First-principles data

At the r2SCAN level, the (10-10) facet of Ta2RuFe3 (space group P63/mmc) (thickness t = 8.2 Å) shows an average nearest-neighbour interatomic distance of 2.513 angstrom, a film thickness measured between the outermost atomic centers of 7.256 angstrom and a closest atom–atom distance of 2.279 angstrom.
According to r2SCAN, the (10-11) surface of IrRh2In4 (space group R-3m) (7.7 Å film) has an average nearest-neighbour interatomic distance of 2.650 angstrom, a film thickness measured between the outermost atomic centers of 6.704 angstrom and a closest atom–atom distance of 2.621 angstrom.
At the PBEsol level, the (100) facet of Na2MgSnSe4 (space group I-4) (thickness t = 17.2 Å) shows an average nearest-neighbour interatomic distance of 2.624 angstrom, a film thickness measured between the outermost atomic centers of 16.56 angstrom and a closest atom–atom distance of 2.462 angstrom.
According to r2SCAN, the (0001) facet of Mg2PdAl (space group P63/mmc) (thickness t = 8.6 Å) has an average nearest-neighbour interatomic distance of 2.676 angstrom, a film thickness measured between the outermost atomic centers of 7.011 angstrom and a closest atom–atom distance of 2.533 angstrom.
At the PBEsol level, a (110)-cut slab of FeCoZn (~10 Å thick, outermost Co replaced by Ni) shows an average nearest-neighbour interatomic distance of 2.361 angstrom, a distance between the outermost atomic planes of 8.425 angstrom and a d_NN between a substituted site and the rest of the film of 2.335 angstrom.
According to HSE06, the (0001) facet of magnesium zirconate (space group R-3) (thickness t = 9.4 Å) has an average nearest-neighbour interatomic distance of 1.955 angstrom, a film thickness measured between the outermost atomic centers of 7.961 angstrom and a closest atom–atom distance of 1.877 angstrom.
According to r2SCAN, the (010) facet of Pt5Pd4 (space group Immm) (thickness t = 8.3 Å) has an average nearest-neighbour interatomic distance of 2.692 angstrom, a film thickness measured between the outermost atomic centers of 6.986 angstrom and a closest atom–atom distance of 2.685 angstrom.
According to r2SCAN, the (100) surface of TiTa2NbC4 (space group I-4m2) (4.4 Å film) has an average nearest-neighbour interatomic distance of 2.132 angstrom, a film thickness measured between the outermost atomic centers of 2.344 angstrom and a closest atom–atom distance of 2.084 angstrom.
At the PBEsol level, the (100) facet of UCuSb2 (space group P4/nmm) (thickness t = 8.6 Å) shows an average nearest-neighbour interatomic distance of 2.797 angstrom, a film thickness measured between the outermost atomic centers of 6.721 angstrom and a closest atom–atom distance of 2.548 angstrom.
At the HSE06 level, the (001) facet of KLiCu2Cl4 (space group I222) (thickness t = 16.0 Å) shows an average nearest-neighbour interatomic distance of 2.322 angstrom, a film thickness measured between the outermost atomic centers of 15.03 angstrom and a closest atom–atom distance of 2.134 angstrom.
At the HSE06 level, the (100) surface of Sr2SbBr (space group I41/amd) (9.7 Å film) shows an average nearest-neighbour interatomic distance of 3.215 angstrom, a film thickness measured between the outermost atomic centers of 6.698 angstrom and a closest atom–atom distance of 3.155 angstrom.
According to HSE06, the (010) facet of LaInPo2 (space group Amm2) (thickness t = 8.9 Å) has an average nearest-neighbour interatomic distance of 3.083 angstrom, a film thickness measured between the outermost atomic centers of 7.449 angstrom and a closest atom–atom distance of 2.917 angstrom.
At the PBEsol level, a (100) film of BaMnN3 (about 8 Å thick (on the ordered crystal's own axes), with Tc for the outermost Mn) shows an average nearest-neighbour interatomic distance of 1.754 angstrom, a distance between the outermost atomic planes of 7.119 angstrom and a d_NN between a substituted site and the rest of the film of 1.784 angstrom.
According to PBEsol, the (001) surface of Fe5Co6Al (space group Immm) (6.0 Å film) has an average nearest-neighbour interatomic distance of 2.396 angstrom, a film thickness measured between the outermost atomic centers of 4.009 angstrom and a closest atom–atom distance of 2.370 angstrom.
At the r2SCAN level, the (100) facet of BaCo2Si2 (space group I4/mmm) (thickness t = 7.8 Å) shows an average nearest-neighbour interatomic distance of 2.443 angstrom, a film thickness measured between the outermost atomic centers of 5.108 angstrom and a closest atom–atom distance of 2.193 angstrom.
According to HSE06, the (100) facet of NaAg2AsO4 (space group I-42m) (thickness t = 12.3 Å) has an average nearest-neighbour interatomic distance of 1.905 angstrom, a film thickness measured between the outermost atomic centers of 11.75 angstrom and a closest atom–atom distance of 1.666 angstrom.